{"compound": "BN", "space_group": "F-43m, No. 216", "system": "B(i) defect, net spin 0 μB at charge +1 and 1 μB at charge 0, in a metastable form at charge 0", "method": "HISS", "ΔQ (+1/0) [amu^½ Å]": 0.85, "maximum atomic displacement between charge states +1 and 0 [Å]": 0.19}
{"compound": "TiSi2O6 with an amorphous structure", "system": "reaction Si-O + NH3 → Si-NH2 + H-O of one molecule with one Si-O bond, at one 1.6 Å bond picked as typical, with the attacked Si bonded to 4 O, and the leaving O to 1 Si and 2 Ti at angles of 100° and 151° to the bond, with the molecule beside it, before it reacts", "method": "r2SCAN+rVV10", "remark": "a learned potential made the glass; other bonds change too", "internuclear distance r between the attacked silicon and the leaving oxygen [Å]": 1.61, "distance between the attacked Si and the N of the molecule [Å]": 3.11, "N(molecule)–H(transferred) distance [Å]": 1.02, "leaving O–transferred H separation [Å]": 2.57}
{"compound": "Ta2N", "space_group": "P-31m, No. 162", "system": "bismuth diffusion by exchange with a vacancy, on Ta's site, paired with a vacancy of Ta", "method": "r2SCAN", "remark": "not checked against measurements; activation energies built on it missed their lab check", "migration barrier within the (001) plane [eV]": 4.56, "E_m (3D), upper bound [eV]": 5.25, "maximum saddle-point energy of the dopant-moving jumps, with the lowest dopant–vacancy pair as zero [eV]": 4.35}
{"compound": "N-terminated (10-11) surface of epsilon-phase TaN containing one Sc-on-Ta point defect at a depth of 3.7 Å", "method": "rev-vdW-DF2", "signed vertical distance of Sc above the clean slab's top atoms [Å]": -3.69, "Δr(Sc) relative to the lattice site [Å]": 0.00, "shortest d(Sc–N) [Å]": 2.18, "shortest d(Sc–Ta) [Å]": 2.92, "q_Bader(Sc) [e]": 1.63, "maximum atomic displacement d_max in the host [Å]": 0.08}
{"compound": "monoclinic ZrO2", "space_group": "P21/c, No. 14", "system": "Te(O) defect, charge -1, spin 1/2, on the O site with 3 Zr at a mean 2.09 Å, about C1 symmetry, nucleus: Te with 4 Zr at 2.60 to 2.93 Å and 5 O at 2.71 to 2.99 Å, part of the defect, 2.6 Å from the atom with the most spin", "method": "HSE06", "remark": "the isotropic part lacks core polarization; in a test radical the isotropic part was over 25% off the all-electron value", "smallest-magnitude principal value of the ¹²⁵Te hyperfine tensor [MHz]": 77.1, "tellurium-125 hyperfine principal value, middle by magnitude [MHz]": 80.0, "tellurium-125 hyperfine principal value, largest by magnitude [MHz]": 92.6}
{"compound": "cassiterite (SnO2)", "system": "Rh(Sn) defect, charge +1, spin 1, about D2h symmetry, nucleus: Sn with 6 O at 2.06 to 2.07 Å, 4.77 Å from the atom with the most spin, mean of 4 alike", "method": "r2SCAN on HSE06 geometries", "spin density integrated over the atom's Voronoi cell [electrons]": 0.000}
{"compound": "gaseous SnMe3(NiPr2)", "system": "name: (diisopropylamido)trimethyltin", "method": "PBE0-D3(BJ)//ωB97X-D3(BJ)", "remark": "not checked against measurements; the ion is at best metastable", "adiabatic electron affinity EA_ad [eV]": -0.51, "first VDE of the corresponding monoanion [eV]": 0.94}
{"compound": "bilayer of HfSSe (S-Hf-Se from the bottom) in AbC CaB stacking", "system": "sites lettered from the bottom, anions in capitals", "method": "optB86b-vdW", "remark": "not checked against measurements", "potential step ΔV (upper minus lower vacuum) [mV]": -45.2}
{"compound": "amorphous In-Ga-Zn oxide (In:Ga:Zn = 2:1:1)", "system": "O atom (bonded to 3 In and 1 Ga; 2.54 Å from the defect) at an O vacancy with one H 2.6 Å away (charge -1; as H on metal; the missing O was bonded to 3 In; the metals nearest to the vacant site are In at 1.7 Å, In at 1.8 Å, In at 2.3 Å, In at 3.1 Å and Ga at 3.4 Å)", "method": "r2SCAN", "remark": "such values missed their lab check; a learned potential made the glass; it may ionize in a larger cell; metals trap two of the electrons, and in HSE06 such forms are almost never as stable as charge +1", "¹⁷O NMR quadrupolar coupling parameter C_Q [MHz]": 1.91, "asymmetry parameter η of the electric field gradient tensor": 0.70}
{"compound": "Ru_6 cluster on fluorinated α-Al2O3(0001) (15.3 bridging F/nm²)", "system": "lowest heaped or upright form", "method": "r2SCAN+rVV10", "min. d(Ru–Ru), intracluster [Å]": 2.22, "nearest-neighbor distance to a surface F atom [Å]": 2.60, "Bader net charge on the supported cluster (positive = electron-deficient) [e]": 0.08, "Σm_Hirshfeld over the cluster atoms (spin only) [μB]": 4.1, "E_adh (vs. isolated cluster at its as-adsorbed geometry, positive if bound) [eV]": 0.77}
{"compound": "OH-terminated α-cristobalite SiO2(101) with 4.9 single Si-OH groups per nm²", "system": "band of the O-H stretch of weakly hydrogen-bonded OH bonded to Si (the lower in wavenumber of 2 such; 2 modes per cell) at the reacting site before the step O-H* + Mo(NtBu)2(NMe2)2 → O-Mo(NtBu)2(NMe2)* + HNMe2, 1.6 nm² cell", "method": "rev-vdW-DF2", "remark": "such values missed their lab check in r2SCAN+rVV10", "harmonic band position averaged over modes with intensities as weights [cm^-1]": 3539}
{"compound": "Ru", "space_group": "P63/mmc, No. 194", "system": "interstitial carbon paired with off-centre substitutional chlorine on the ruthenium site, 96-site supercell, 2.46 Å apart, sharing no host neighbours, C beside 5 Ru, Cl beside 3 Ru", "method": "r2SCAN", "relaxation volume change ΔV_rel on pairing [Å^3]": -1.1, "greatest distance moved by a host atom [Å]": 0.18, "C Bader charge [e]": -0.75, "minimum C-Ru distance [Å]": 1.98, "Cl Bader charge [e]": -0.45, "minimum Cl-Ru distance [Å]": 2.19}
{"compound": "aqueous-phase attack of the HF2⁻ ion that cleaves the Si–N bond of SiF3-N(SiH3)2 (a cluster representing silicon nitride)", "system": "no further explicit waters, etchant at 1 mol/L, associative path", "method": "PBE0-D3(BJ)/SMD//B3LYP-D4", "remark": "this method missed its lab check; no saddle was found, so a constrained structure stands in for it; in ωB97M-V/SMD it lies below a neighboring minimum, so is no barrier from that side; with so few waters the separated reactants lie too high, so the etchant seems too reactive", "ΔG‡(TS1) vs. separated reactants (Si–F formation, 25 °C) [kJ/mol]": 29.0}
{"compound": "YF3(010)", "system": "ligand transfer F* + HCl → Cl* + HF, which hands Cl to a top Y atom (originally bonded to 8 F), 1.66 nm² cell", "method": "rev-vdW-DF2//r2SCAN+rVV10", "remark": "r2SCAN+rVV10 missed its lab check on barriers; a lower path may exist", "energy barrier from the adsorbed state [eV]": 0.54, "energy of the transition state relative to the isolated reactants [eV]": 0.13, "reverse barrier height referenced to the adsorbed products [eV]": 0.33}
{"compound": "SiO2/Si(001) stack (structure 4)", "system": "O atom (bonded to 2 Si at 1.61 to 1.62 Å with an angle of 138°; 2.0 Å from the defect's centre; 3.5 Å into the amorphous SiO2 from the interface) at a Si dangling bond (backed by three O) with added F (charge 0; 2.6 Å into the amorphous SiO2 from the interface) in a stack", "method": "HSE06 ΔSCF", "remark": "atoms' shifts narrowly missed their lab check; one small model of the interface", "O 1s core-level shift with respect to the mean binding energy in the interior of a-SiO2 without the defect [eV]": -0.04}
{"compound": "gaseous Mn(CO)3", "system": "name: tricarbonylmanganese", "method": "binary-encounter-Bethe (BEB) theory on Hartree-Fock orbitals with an ωB97M-V threshold", "remark": "not checked against measurements", "ionization rate constant K_iz for Maxwellian electrons at T_e = 2 eV [m³/s]": 7.9e-16}
{"compound": "BAs", "space_group": "F-43m, No. 216", "system": "Be_i at the 90° B-core Shockley partial, Burgers vector 1/6⟨112⟩, line along ⟨110⟩, glide plane (111), core structure: glide set, with the double-period reconstruction, one defect per 13.5 Å of line", "method": "r2SCAN", "remark": "this method missed its lab check in Si; includes the potential of a charged line, which depends on the cell", "dislocation binding energy for a Fermi level 0.11 eV above the valence band maximum, positive if attractive [eV]": 1.71, "dislocation binding energy for a Fermi level 0.54 eV above the valence band maximum, positive if attractive [eV]": 1.71}
{"compound": "dangling bond on an O atom bonded to two Hf, near the interface between amorphous HfO2 and 1L MoS2", "system": "1.5 Å into the amorphous HfO2 from interface 2", "method": "TASK", "remark": "one site in one model; a metastable level in HSE06; the same calculation in HSE06 missed its lab check", "(+1/0) charge transition level above the VBM of monolayer MoS2 [eV]": 0.10, "(0/-1) charge transition level above the VBM of monolayer MoS2 [eV]": 0.13}
{"compound": "first transition state in the aqueous cleavage of the B-O bond of B(OH)2-OPO(OH)2 (a cluster model of borophosphosilicate glass) by H3PO4", "system": "3 further explicit waters, etchant at 1 mol/L, associative path; at this point: B-O forms and 2 H transfers", "method": "ωB97M-V/SMD//B3LYP-D4", "WBI(B–O_leaving)": 0.84, "intrinsic atomic orbital (IAO) charge on the B center [e]": 0.92, "leaving O atom charge (IAO) [e]": -0.83, "WBI of the forming B–O bond": 0.30}
{"compound": "Ga_Hf near the a-HfO2/a-InGaZn4O7 interface", "system": "1.0 Å into the amorphous HfO2 from interface 1, at a site bonded to 7 O", "method": "HISS", "remark": "one site in one model; shallow levels aren't counted; includes a wider rearrangement of the stack", "preferred charge state for a Fermi level at the valence band top of amorphous InGaZn4O7 [e]": 1, "q at E_F = E_CBM of amorphous InGaZn4O7 [e]": -1}
{"compound": "monoclinic HfO2", "space_group": "P21/c, No. 14", "system": "C(O)–S(O) pair, in its lowest form at each charge", "method": "r2SCAN", "remark": "not checked against measurements", "trace of the relaxation volume tensor for q = +1, E_F at the VBM [Å^3]": 5.6, "defect relaxation volume in charge state +1 at E_F = E_CBM [Å^3]": 6.5}
{"compound": "AgCl (bulk)", "space_group": "Fm-3m", "system": "etch reaction AgCl(s) + CO(g) → AgCl(CO)(g)", "method": "rev-vdW-DF2//r2SCAN+rVV10", "remark": "only r2SCAN+rVV10 has a lab check's verdict", "overall reaction energy per removed atom [eV]": 0.66}
{"compound": "an extra Be atom in amorphous Ru50Ti50", "system": "relaxed from the largest voids, mean over sites", "method": "PBEsol on r2SCAN geometries", "remark": "not checked against measurements; a learned potential made the glass; the glass settled further at some sites", "heat of solution relative to bulk Be [eV]": -0.10, "insertion energy at the transition state of the easiest hop, with respect to bulk Be [eV]": 0.76}
{"compound": "GaN", "system": "Ca(Ga)–Fe(Ga) pair, charge +1, spin 5/2, about Cs symmetry, nucleus: Fe with 4 N at 1.83 to 1.94 Å, part of the defect and with the most spin", "method": "HSE06", "remark": "transition-metal guests' couplings missed their lab check; the ground state is unsure; the orbital term is left out, and may be large", "principal component of the ⁵⁷Fe hyperfine tensor (smallest in absolute value) [MHz]": -9.04, "⁵⁷Fe principal HFCC (middle of the three by magnitude) [MHz]": -10.6, "⁵⁷Fe HFC tensor eigenvalue of greatest magnitude [MHz]": -13.4, "core contribution to A_iso(⁵⁷Fe) [MHz]": -24.1}